We ran r2SCAN on tetragonal Ba$_3$N$_2$OZn [No. 123] and found that its atomic volume is 22.1 Å3/atom.
When Zr3Ti2Si3 [Cmcm] is calculated with PBEsol, the atomic volume is 17.5 Å3/atom.
We ran HSE06 on orthorhombic F$_5$FrMnTl [No. 47] and found that its orientationally averaged effective hole mass (harmonic average) is 2.541 mₑ, its polycrystalline shear modulus in the Voigt-Reuss-Hill approximation is 9.53 GPa, its Hill-averaged Young's modulus is 24.92 GPa, its largest on-site spin moment is 3.464 μ_B, its VRH Poisson's ratio is 0.308 and its v$_L$ (polycrystal) is 2.492 km s⁻¹.
We ran LDA on orthorhombic GeMoSi$_2$Ti$_4$ [No. 44] (-2.4% biaxial strain in the (001) plane) and found that its DOS within ~0.2 eV of E$_F$ is 0.674 states/eV per atom.